Calculated properties

At the MS-B86bl level, ZnVSe2 (P-4m2) (remark: doubtful: it includes the strain energy of another functional's geometry) shows a heat of formation of -0.39 eV atom⁻¹.
At the B3LYP+SOC level, RbAlPH (P63mc) (+3% biaxial strain in the (0001) plane) (remark: without LO-TO splitting) shows a highest-frequency Γ mode without LO–TO splitting of 1679 cm^-1.
At the PBEsol+D3(BJ) level, Bi2BaNa4 (R-3m) shows an atomic volume of 30.2 Å3/atom.
According to optB86b-vdW, Ta6Te3S (Amm2) (-1% uniaxial strain along [010]) has an average DOS within approximately ±0.2 eV of the Fermi level of 0.606 states/eV per atom.
At the r2SCAN level, Rb2BaMgSb2 (P-4m2) (remark: without LO-TO splitting) shows a highest-frequency Γ mode without LO–TO splitting of 166 cm^-1.
At the HSE06 level, Cd4ZnSSe4 (Imm2) (+4.5% shear strain between [100] and [010]) (remark: without LO-TO splitting) shows a highest-frequency Γ mode without LO–TO splitting of 271 cm^-1.
At the r2SCAN+SOC level, InNbHfC (P-3m1) shows an atomic volume of 16.6 Å3/atom.
At the SevenNet-0 (machine-learned potential) level, Al8RhTi2 (P4/mmm) shows an incompressibility of 106 GPa.
According to BEEF-vdW, Pd3MoTi2Ge3 (Amm2) has a heat of formation of -0.43 eV atom⁻¹.
According to HSE06, Ru6Ge2Si (P-6) (on the lattice of Pd6Ge2Si) has a computed E_gap of 0.00 eV.
According to PBEsol, InNaS (Cmcm) has a computed E_gap of 0.00 eV.
At the PBEsol level, Al2Au2Sr (I4/mmm) shows a 300 K lattice-scattering resistivity in the basal plane of 13.36 uOhm cm, a c-axis resistivity due to electron-phonon scattering at 300 K of 25.98 uOhm cm, an e-ph coupling constant of 0.526 and an electronic MFP λe (T = 300 K) of 7.706 nm.
At the r2SCAN+rVV10 level, Y3B2 (R-3m) (on the lattice of Y3C2) shows a computed E_gap of 0.00 eV.
At the r2SCAN level, Ga4PSb3 (Cm) (-2.4% biaxial strain in the (001) plane) shows an atomic volume of 25.7 Å3/atom.
At the LDA level, AlWCo2 (P4/mmm) shows an atomic volume of 11.7 Å3/atom.
At the HSE06 level, CdAg2GeTeSe3 (Cm) (remark: doubtful: it includes the strain energy of another functional's geometry) shows an energy of mixing ΔE_mix (reference states: Ag2CdGeTe4 and Ag2CdGeSe4, both in space group I-42m) of 6.234 meV/atom.
According to r2SCAN, TiSi5C6 (P3m1) has an effective mass of electrons of 0.51 mₑ.
According to HSE06, PdSrSb (P-6m2) (+2% uniaxial strain along [1-100]) (remark: without LO-TO splitting) has a highest-frequency Γ mode without LO–TO splitting of 195 cm^-1.
According to r2SCAN, GaYO2S (P4mm) has a min. optical phonon freq. at Γ (imag. as negative) of 167.4 cm^-1, a Tr(κL)/3 at 300 K of 15.51 W/m-K, a lattice thermal conductivity κ⊥ (normal to c) at 300 K of 17.33 W/m-K, a lattice thermal conductivity parallel to c (300 K) of 11.86 W/m-K and an average lattice thermal conductivity of the isotopically pure crystal at 300 K of 15.58 W/m-K.
At the PET-OMat-S (machine-learned potential) level, ordered MnIn0.5Al0.5 (P4/mmm) (on the lattice of Mn2InGa) (remark: without LO-TO splitting) shows a highest-frequency Γ mode without LO–TO splitting of 288 cm^-1.
According to AM05, Zn2Au3Sr (P6/mmm) has an average DOS within approximately ±0.2 eV of the Fermi level of 0.386 states/eV per atom.
According to WC, SnPb3Te4 (C2/m) (remark: doubtful) has a directionally averaged hole effective mass (harmonic mean) of 0.102 mₑ.
According to LDA, CoFeSi2 (C2/m) has an average DOS within approximately ±0.4 eV of the Fermi level of 0.659 states/eV per atom, a spin polarisation in the vicinity of the Fermi level of 19.27 % and a largest local spin magnetic moment μ_spin of 0.459 μB.
At the HSE06 level, Au2SiS3 (Cmc2_1) shows a computed minimum vertical band gap of 2.396 eV.